orthorhombic RhAsS in Pmn21 by r2SCAN, from the elastic constants -> longitudinal sound velocity v_l (polycrystalline average) 6.23 km/s, polycrystalline transverse sound velocity 3.57 km/s, elastic Debye temperature 456 K
BiAuO3 in Pnma by r2SCAN, from the elastic constants -> longitudinal sound velocity v_l (polycrystalline average) 3.01 km/s, polycrystalline transverse sound velocity 1.77 km/s, elastic Debye temperature 225 K
3R-copper indium oxide by r2SCAN, from the elastic constants -> longitudinal sound velocity v_l (polycrystalline average) 5.50 km/s, polycrystalline transverse sound velocity 2.49 km/s, elastic Debye temperature 339 K
monoclinic AuBi2GeSe5 in P2/m by r2SCAN+rVV10, from the elastic constants -> longitudinal sound velocity v_l (polycrystalline average) 2.91 km/s, polycrystalline transverse sound velocity 1.65 km/s, elastic Debye temperature 175 K
irarsite (IrAsS) in P213 by r2SCAN, from the elastic constants -> longitudinal sound velocity v_l (polycrystalline average) 5.85 km/s, polycrystalline transverse sound velocity 3.49 km/s, elastic Debye temperature 450 K
monoclinic KAsH2 in C2 by r2SCAN, from the elastic constants -> longitudinal sound velocity v_l (polycrystalline average) 3.11 km/s, polycrystalline transverse sound velocity 1.82 km/s, elastic Debye temperature 213 K
tetragonal BaB2S4 in I422 by r2SCAN, from the elastic constants -> longitudinal sound velocity v_l (polycrystalline average) 4.86 km/s, polycrystalline transverse sound velocity 2.70 km/s, elastic Debye temperature 309 K